First-principles data

## AlTe (P63/mmc), temperature: 600, bands: hse06, carriers: holes, doping: 19
perturbation theory (r²SCAN) results
ε∞ used in AMSET: 7.1

## ZnCuLuAsP (P3m1), temperature: 900, bands: hse06, carriers: electrons, doping: 19
perturbation theory (r²SCAN) results
ε∞ used in AMSET: 15.6

## ordered MoTe1.5Se0.5 (P6_3/mmc), temperature: 900, bands: hse06, carriers: electrons, doping: 19
perturbation theory (r²SCAN) results
ε∞ used in AMSET: 14.9

## AgCuAsP3 (P2_1/c)
perturbation theory (r²SCAN) results
ε∞ used in AMSET: 15.1

## HfCuTlS3 (Pnma)
perturbation theory (r²SCAN) results
ε∞ used in AMSET: 8.9

## ThBa2Te4 (Pbam), temperature: 900, bands: hse06, carriers: electrons, doping: 19
perturbation theory (r²SCAN) results
ε∞ used in AMSET: 6.3

## Zn2AuInSn2Te8 (P-4), temperature: 600, bands: hse06, carriers: electrons, doping: 19
perturbation theory (r²SCAN) results
ε∞ used in AMSET: 11.3

## beryllium phosphide (I-42d), temperature: 300, bands: hse06, carriers: electrons, doping: 19
perturbation theory (r²SCAN) results
ε∞ used in AMSET: 9.3